According to MACE-MPA-0 (machine-learned potential), Mg3Zn3S2Se4 [Cm] (-1% uniaxial strain along [010]) has a wavenumber of the lowest-lying optical phonon at the Brillouin zone centre (negative if imaginary) of 50.92 cm^-1. At the PET-OMAD-S (machine-learned potential) level, orthorhombic Ca2 Pt1 Zn1 [Amm2, #38] shows a wavenumber of the lowest-lying optical phonon at the Brillouin zone centre (negative if imaginary) of 92.68 cm^-1. At the r²SCAN level, monoclinic Nb4 Pt1 [C2/m, #12] shows a wavenumber of the lowest-lying optical phonon at the Brillouin zone centre (negative if imaginary) of 77.20 cm^-1. According to r²SCAN, Sc2ZrPdPt2 [C2/c] (+1% biaxial strain in the (001) plane) has a wavenumber of the lowest-lying optical phonon at the Brillouin zone centre (negative if imaginary) of -53.70 cm^-1.